Calculated properties

hybrid DFT (HSE06) gives the (10-10) surface of Co-Pt compound CoPt5 [P-62m, #189] (4.1 Å film) an electronic density of states near the Fermi level (within about 0.2 eV) of 0.510 states/eV per atom, a near-EF spin polarization of -22.68 % and a largest single-site spin moment (m_max) of 2.594 μ_B.

DFT (PBEsol) predicts that the (110) surface of Mn-Fe-Co compound MnFe2Co3 [P4/mmm, #123] (8.0 Å film) has an electronic density of states near the Fermi level (within about 0.2 eV) of 0.918 states/eV per atom and a largest single-site spin moment (m_max) of 3.409 μ_B.

hybrid DFT (HSE06) predicts that a (100)-oriented film of calcium silver copper silicide (CaAgCuSi2) (about 8 Å thick, with Cd for the outermost Ag) has an electronic density of states near the Fermi level (within about 0.2 eV) of 0.262 states/eV per atom.

SOGGA predicts that the (10-10) surface of Mo-Co-Al compound Mo3Co3Al2 [R32, #155] (10.0 Å film) has an electronic density of states near the Fermi level (within about 0.2 eV) of 0.999 states/eV per atom.